amorphous InGaZnO4 of low density (5.53 g/cm³), O atom (of a hydroxyl; neighbours Zn at 2.05 Å (which has 5 O), In at 2.22 Å (6 O), In at 2.25 Å (6 O); H at 0.967 Å; 0.97 Å from the defect) at interstitial H (charge +1; as a hydroxyl; nearest metals Zn at 2.6 Å, In at 2.7 Å, In at 2.8 Å, Ga at 3.2 Å and Ga at 3.2 Å) / HSE06 ΔSCF on r²SCAN geometries (remark: a learned potential made the glass; includes a lasting rearrangement of the glass; without the cell's charged background, about 0.2 eV higher per unit of positive charge) / core-level O 1s binding-energy shift (relative to its element's mean in the defect-free film) 1.39 eV
(2×2)-O/Ru(0001) (0.25 ML, hcp hollow), O atom (bonded to H and S; donating an H bond to O) of intact adsorbed MeSO3H, adsorbate coverage of 0.99 per nm² / PBEsol ΔSCF on r²SCAN+rVV10 geometries (remark: not checked against measurements; at best metastable, as a reacted form is lower) / core-level O 1s binding-energy shift (relative to O bonded to H and S in gaseous MeSO3H, after adding the adsorbate-free surface's work function) -1.97 eV
α-cristobalite SiO<sub>2</sub>(101) with 4.9 Q³ silanols/nm², O atom (in C6H21HfN3O4Ta; bonded to Ta and Hf) of the adsorbed product of the step Ta-O-H* + Hf(NMe2)4 → Ta-O-Hf(NMe2)3* + HNMe2 (earlier: TaCl5 binds at O-H and loses Cl as HCl, then H2O replaces the grafted group's Cl with OH, releasing HCl (four times)), adsorbate coverage of 0.61 per nm² / HSE06 ΔSCF on r²SCAN+rVV10 geometries (remark: not checked against measurements; the product may have lower forms) / core-level O 1s binding-energy shift (relative to O bonded to 2 H in gaseous H2O) -3.55 eV
alpha-aluminum(III) oxide, carbon interstitial defect (C<sub>i</sub>), charge +4, atom: O with 1 C at 1.43 Å and 3 Al at 1.93 to 2.16 Å, 1.4 Å from the defect / PBEsol ΔSCF on r²SCAN geometries (remark: such values missed their lab check; metastable, as the same atoms form a lower defect) / core-level O 1s binding-energy shift (relative to the perfect crystal) 3.56 eV
monoclinic HfO2(010) between Mo(110) electrodes with 5.6 more O per nm², O atom (bonded to 4 Hf at 2.12 to 2.24 Å; 4.3 Å into the monoclinic HfO2(010) from the electrode's outer plane) in a stack / PBEsol ΔSCF on r²SCAN geometries (remark: atoms' shifts narrowly missed their lab check; one small model of the interface; the shift's zero is unsure by a few tenths of an eV) / core-level O 1s binding-energy shift (relative to the mean line 3 to 5.5 Å from the metal in the monoclinic HfO2(010)) 0.08 eV / initial-state part of the O 1s shift (relative to the mean line 3 to 5.5 Å from the metal in the monoclinic HfO2(010)) 0.03 eV / final-state (screening) part of the O 1s shift (relative to the mean line 3 to 5.5 Å from the metal in the monoclinic HfO2(010)) 0.05 eV
amorphous HfO2 between TiN(001) electrodes with 5.2 more O per nm², O atom (bonded to 1 Ti at 1.80 Å and 2 Hf at 2.10 to 2.50 Å; 2.8 Å from the defect's centre; 1.9 Å into the amorphous HfO2 from the electrode's outer plane) at O on N's site (in the electrode's outer plane) in a stack / PBEsol ΔSCF on r²SCAN geometries (remark: atoms' shifts narrowly missed their lab check; one small model of the interface; the stack has a lower, rebuilt form) / core-level O 1s binding-energy shift (relative to the same atom without the defect) 0.04 eV / initial-state part of the O 1s shift (relative to the same atom without the defect) 0.04 eV / final-state (screening) part of the O 1s shift (relative to the same atom without the defect) 0.00 eV
bare (110) face of RuAl, O atom (bonded to H and O) of intact adsorbed H2O2, adsorbate coverage of 1.00 per nm² / PBEsol ΔSCF on r²SCAN+rVV10 geometries (remark: not checked against measurements; at best metastable, as a reacted form is lower) / core-level O 1s binding-energy shift (relative to O bonded to H and O in gaseous H2O2, after adding the adsorbate-free surface's work function) -4.56 eV
amorphous indium zinc oxide with an atomic In:Zn ratio of 2:1, O atom (neighbours Zn at 2.03 Å (which has 4 O), In at 2.16 Å (5 O), In at 2.21 Å (5 O), In at 2.47 Å (6 O); 2.4 Å from the defect) at interstitial H (charge -1; as H on metal; nearest metals In at 1.8 Å, In at 1.9 Å, Zn at 2.9 Å, In at 3.0 Å and Zn at 3.4 Å) / HSE06 ΔSCF on r²SCAN geometries (remark: not checked against measurements; a learned potential made the glass; usually not the lowest form at this charge; without the cell's charged background, about 0.2 eV higher per unit of positive charge) / core-level O 1s binding-energy shift (relative to its element's mean in the defect-free film) -0.10 eV
In-Ga-Zn oxide (amorphous, 2:1:3 metal atomic ratio), O atom (neighbours Ga at 1.87 Å (which has 4 O), In at 2.15 Å (6 O), In at 2.19 Å (5 O), In at 2.62 Å (5 O); 2.85 Å from the defect) at interstitial H (charge -1; as H on metal; nearest metals In at 1.7 Å, Ga at 2.6 Å, Zn at 2.7 Å, Ga at 2.8 Å and Zn at 3.1 Å) / LAK ΔSCF on r²SCAN geometries (remark: not checked against measurements; a learned potential made the glass; usually not the lowest form at this charge; includes a lasting rearrangement of the glass; without the cell's charged background, about 0.2 eV higher per unit of positive charge) / core-level O 1s binding-energy shift (relative to its element's mean in the defect-free film) 0.37 eV
hydroxylated MgO(111), with 13.1 bridging OH per nm², O atom (in C2F3O2; bonded to C, and to 3 Mg of the surface) of the adsorbed product of the step OH* + CF3COOH → O2CCF3* + H2O, coverage 1.09 per nm² / HSE06 ΔSCF on r²SCAN+rVV10 geometries (remark: not checked against measurements; the product may have lower forms) / core-level O 1s binding-energy shift (relative to O bonded to C in gaseous CF3COOH) -3.91 eV
amorphous In-Ga-Zn oxide (In:Ga:Zn = 1:1:4), O atom (neighbours Zn at 1.96 Å (which has 4 O), Zn at 1.97 Å (4 O), Zn at 2.01 Å (4 O), In at 2.22 Å (6 O)), defect-free, quenched sample 1 / LAK ΔSCF on r²SCAN geometries (remark: not checked against measurements; a learned potential made the glass) / core-level O 1s binding-energy shift (relative to its element's mean in the defect-free film) -0.33 eV
hydroxylated monoclinic HfO2(-111), with 2.3 terminal OH and 2.3 bridging OH per nm², O atom (in C3H9HfNO; bonded to H and Hf, and to Hf of the surface) of the adsorbed product of the step (O)2Hf(NEtMe)2* + H2O → (O)2Hf(NEtMe)(OH)* + HNEtMe (earlier: Hf(NEtMe)4 binds at O-H and loses NEtMe as HNEtMe, then the grafted group loses NEtMe as HNEtMe to another O-H), coverage 0.76 per nm² / HSE06 ΔSCF on r²SCAN+rVV10 geometries (remark: not checked against measurements; the product may have lower forms) / core-level O 1s binding-energy shift (relative to O bonded to 2 H in gaseous H2O) -3.26 eV
In-Ga-Zn oxide (amorphous, 3:1:2 metal atomic ratio), O atom (neighbours Ga at 1.87 Å (which has 4 O), In at 2.15 Å (5 O), In at 2.17 Å (5 O); 2.83 Å from the defect) at an O vacancy holding one H (charge +1; as H on metal; the missing O was bonded to 1 In, 1 Ga and 2 Zn; nearest metals Zn at 2.0 Å, Zn at 2.0 Å, In at 2.5 Å, Ga at 2.9 Å and Ga at 3.2 Å) / r²SCAN ΔSCF (remark: not checked against measurements; a learned potential made the glass; without the cell's charged background, about 0.2 eV higher per unit of positive charge) / core-level O 1s binding-energy shift (relative to its element's mean in the defect-free film) 0.31 eV
(001)-oriented monoclinic HfO<sub>2</sub> on amorphous SiO<sub>2</sub>, O atom (bonded to 3 Hf at 2.03 to 2.24 Å; 2.2 Å from the defect's centre; 2.9 Å into the monoclinic HfO2 from the interface) at an O vacancy (charge +2; 1.8 Å into the monoclinic HfO2 from the interface) in a stack / r²SCAN ΔSCF on HSE06 geometries (remark: atoms' shifts narrowly missed their lab check; one small model of the interface; atoms move off their sites) / core-level O 1s binding-energy shift (relative to the mean line inside the monoclinic HfO2 without the defect) 0.58 eV
bare hexagonal La2O3(0001), surface O atom (bonded to 4 La; 1.0 Å below the adsorbate-free surface's top heavy atom) beside the adsorbed product of the step SiMe3(NMe2) → SiMe3* + NMe2*, coverage 0.83 per nm² / PBEsol ΔSCF on r²SCAN+rVV10 geometries (remark: its lab check passed, but had no case like this; the substrate's O line converged slowly; the product may have lower forms; a little less sure, as it converged slowly) / core-level O 1s binding-energy shift (relative to the substrate's own line) -0.18 eV
SiO<sub>2</sub> on the polar planes of GaN, O atom (bonded to 2 Si at 1.60 to 1.61 Å with an angle of 152°; 5.2 Å into the amorphous SiO2 from the interface at the N face (000-1) of GaN) in a stack / r²SCAN ΔSCF on HSE06 geometries (remark: atoms' shifts narrowly missed their lab check; one small model of the interface) / core-level O 1s binding-energy shift (relative to the mean line inside the amorphous SiO2) -0.12 eV